When Be on Si's site in 3C-SiC (F-43m) (charge -2) is calculated with DFT (PBEsol), the distance from Be to C (the 4 nearest C) is 1.89 Å and the stretching force constant between Be and C (the 4 nearest C) is 3.0 eV/Å².